DFT results

compound & case & method & remark & result \\
\hline
silanol-terminated SiO2 (α-cristobalite, (101) face) with 4.9 single ≡Si–OH sites per nm² & C atom (in a molecule with no bond to the surface; bonded to 3 H and C; one of 3 alike) of intact adsorbed tBuNHNH2, areal coverage of 0.61 per square nanometer & HSE06 ΔSCF on r2SCAN+rVV10 geometries & not checked against measurements & core-level C 1s binding-energy shift (relative to C bonded to 3 H and C in gaseous tBuNHNH2, a mean over 3 such atoms) 0.63 eV \\
am-HfO2 with a surface F concentration of 6.7 at./nm² & C atom (bonded to 2 H, C and Zn) of intact adsorbed ZnEt2, areal coverage of 0.84 per square nanometer & r2SCAN ΔSCF on r2SCAN+rVV10 geometries & not checked against measurements; one small patch, and a learned potential made the glass; the surface is metastable, as it has a lower form; a bond of the surface opens & core-level binding-energy shift of C 1s with respect to C bonded to 2 H, C and Zn in ZnEt2 vapor -0.26 eV; initial-state C 1s shift relative to C bonded to 2 H, C and Zn in diethylzinc vapour 0.94 eV; final-state (screening) part of the C 1s shift (relative to C bonded to 2 H, C and Zn in gaseous ZnEt2) -1.20 eV \\
α-Al2O3 with a fluorinated (0001) facet carrying bridging fluorine at an areal density of 15.3 nm⁻² & C atom (in CH2; bonded to 2 H, and to F and Al of the surface) of reacted CH2 (turned into CH2F (with F from the slab, on Al)), areal coverage of 0.73 per square nanometer & r2SCAN ΔSCF on r2SCAN+rVV10 geometries & not checked against measurements; other products may be lower & C 1s core-level shift with respect to C bound to 4 H atoms in gaseous CH4 0.95 eV; initial-state C 1s chemical shift referenced to C bonded to 4 H atoms in the free CH4 molecule 2.70 eV; screening contribution to the C 1s binding energy shift with respect to C bound to 4 H atoms in gaseous CH4 -1.75 eV \\